BaTlGeH [P3m1, trigonal] was studied in r2SCAN+rVV10, where its net magnetization equals 0.00 Bohr magnetons per atom.

Within vdW-DF3-opt2, BaAs₄O₆Te [P6/mmm, hexagonal] is found to have a net magnetization of 0.00 Bohr magnetons per atom.

Within DFT (r2SCAN), LiLa2VO6 [R-3] is found to have a net magnetization of 0.00 Bohr magnetons per atom.

Within DFT (r2SCAN), NaH [P63/mmc] is found to have a net magnetization of 0.00 Bohr magnetons per atom.

Within DFT (r2SCAN), V₅Sb₄ [I4/m, tetragonal] is found to have a net magnetization of 0.64 Bohr magnetons per atom.

LaSb₂ (lanthanum diantimonide) [I4/mmm, tetragonal] was studied in r2SCAN+rVV10, where its net magnetization equals 0.00 Bohr magnetons per atom.

Within r2SCAN+rVV10, Tl2Ge2S3 [R-3m] is found to have a net magnetization of 0.00 Bohr magnetons per atom.

Within DFT (r2SCAN), Sr₃NiCu₂ [C2/m, monoclinic] is found to have a net magnetization of 0.00 Bohr magnetons per atom.

Within DFT (r2SCAN), Mg₂In [Cmcm, orthorhombic] is found to have a net magnetization of 0.00 Bohr magnetons per atom.

Within DFT (r2SCAN), Rb₂Zr₁₁NbTe₈ [Cmmm, orthorhombic] is found to have a net magnetization of 0.00 Bohr magnetons per atom.

Within r2SCAN+rVV10, PbS2 [R-3m] is found to have a net magnetization of 0.00 Bohr magnetons per atom.

CaNi₄Al₂ [P4₂/mnm, tetragonal] was studied in DFT (PBE), where its net magnetization equals 0.00 Bohr magnetons per atom.

Cd4TeS3 [P-43m] was studied in r2SCAN+rVV10, where its net magnetization equals 0.00 Bohr magnetons per atom.

Zn₂OF₂ [P3̄m1, trigonal] was studied in r2SCAN+rVV10, where its net magnetization equals 0.00 Bohr magnetons per atom.

LaRhBi [Pnma] was studied in DFT (r2SCAN), where its net magnetization equals 0.00 Bohr magnetons per atom.

HfAsSe [P4/nmm] was studied in r2SCAN+rVV10, where its net magnetization equals 0.00 Bohr magnetons per atom.